First-principles data

Task: estimate the r2SCAN-L result for Y2Ga2Se (R-3m).
Answer: electronic density of states near the Fermi level (within about 0.2 eV) 0.228 states/eV per atom

Q: What does TM give for the (001) surface of TiTa5W6 (Immm) (6.8 Å film)?
A: The electronic density of states near the Fermi level (within about 0.2 eV) is 1.021 states/eV per atom.

Q: What does DFT (LDA) give for the (100) surface of CaCoMnGe2 (I-4m2) (3.9 Å film)?
A: The electronic density of states near the Fermi level (within about 0.2 eV) is 0.809 states/eV per atom, the DOS spin polarization near E_F is -19.91 % and the largest on-site spin moment is 3.053 μ_B.

Q: What does r2SCAN+D3(BJ) give for the (10-10) facet of ZnAu4LaMg2 (No. 166) (5.2 Å thick)?
A: The electronic density of states near the Fermi level (within about 0.2 eV) is 0.489 states/eV per atom.

Q: What does N12 give for Bi2PtNi (No. 164)?
A: The electronic density of states near the Fermi level (within about 0.2 eV) is 0.566 states/eV per atom and the mean magnitude of the group velocity on the Fermi surface is 7.271 10⁵ m/s.

Q: What does DFT (LDA) give for an isolated sheet of SnWNbS6 (No. 8) (1L)?
A: The electronic density of states near the Fermi level (within about 0.2 eV) is 0.397 states/eV per atom.

Task: estimate the WC result for the (0 1 0) facet of In3ZrHf2 (No. 65) (6.6 Å thick).
Answer: electronic density of states near the Fermi level (within about 0.2 eV) 1.084 states/eV per atom

Q: What does DFT-PBEsol give for the (1 0 0) facet of Al2Ag2La (No. 139) (6.7 Å thick)?
A: The electronic density of states near the Fermi level (within about 0.2 eV) is 0.752 states/eV per atom.

Task: estimate the DFT-HSE06 result for the (10-10) surface of MgScGa (P-62m) (18.1 Å film).
Answer: electronic density of states near the Fermi level (within about 0.2 eV) 0.351 states/eV per atom

Q: What does DFT-HSE06 give for a (100) film of BaPdGe3 (about 9 Å thick, with Rh for the outermost Pd)?
A: The electronic density of states near the Fermi level (within about 0.2 eV) is 0.499 states/eV per atom.

Q: What does HSE12s give for the (100) surface of NbPt6Ni2 (C2/m) (11.0 Å film)?
A: The electronic density of states near the Fermi level (within about 0.2 eV) is 0.506 states/eV per atom.

Q: What does DFT-PBEsol give for the (001) surface of Cr3C (Pnma) (6.7 Å film)?
A: The electronic density of states near the Fermi level (within about 0.2 eV) is 0.793 states/eV per atom.

Q: What does HISS give for the (101) surface of MgZr4Cu (P4/mmm) (12.1 Å film)?
A: The electronic density of states near the Fermi level (within about 0.2 eV) is 0.610 states/eV per atom.

Q: What does DFT-r2SCAN give for the (010) surface of Pt6Ge3Si (Amm2) (7.0 Å film)?
A: The electronic density of states near the Fermi level (within about 0.2 eV) is 0.466 states/eV per atom.

Q: What does DFT-PBEsol give for the (10-10) facet of Cu2NiSr (No. 166) (3.6 Å thick)?
A: The electronic density of states near the Fermi level (within about 0.2 eV) is 0.963 states/eV per atom.

Q: What does DFT (LDA) give for the (010) surface of RhNi3Si2 (Pmc21) (6.9 Å film)?
A: The electronic density of states near the Fermi level (within about 0.2 eV) is 0.405 states/eV per atom.

Q: What does DFT-PBEsol give for the (101) surface of Ca5Au4In (P4/mmm) (10.5 Å film)?
A: The electronic density of states near the Fermi level (within about 0.2 eV) is 0.672 states/eV per atom.

Q: What does r2SCAN+D3(BJ) give for the (11-20) surface of ZrTa2NbN4 (P-6m2) (7.5 Å film)?
A: The electronic density of states near the Fermi level (within about 0.2 eV) is 0.545 states/eV per atom.

Task: estimate the DFT (LDA) result for an isolated sheet of TiS2 (No. 12) (4L).
Answer: electronic density of states near the Fermi level (within about 0.2 eV) 0.175 states/eV per atom

Task: estimate the DFT-PBEsol result for Ru2Ti3 (No. 123).
Answer: electronic density of states near the Fermi level (within about 0.2 eV) 0.614 states/eV per atom

Q: What does MS1 give for the (101) surface of NbCrN (P4/nmm) (11.1 Å film)?
A: The electronic density of states near the Fermi level (within about 0.2 eV) is 0.492 states/eV per atom.

Q: What does DFT-r2SCAN give for the (101) surface of Ta4VMn5 (P4/mmm) (11.7 Å film)?
A: The electronic density of states near the Fermi level (within about 0.2 eV) is 0.499 states/eV per atom.

Q: What does DFT-HSE06 give for the (1 0 0) facet of PdV5 (No. 12) (13.3 Å thick)?
A: The electronic density of states near the Fermi level (within about 0.2 eV) is 0.574 states/eV per atom.

Q: What does DFT-PBEsol give for the (1 0 0) facet of RuB (No. 71) (7.2 Å thick)?
A: The electronic density of states near the Fermi level (within about 0.2 eV) is 0.619 states/eV per atom.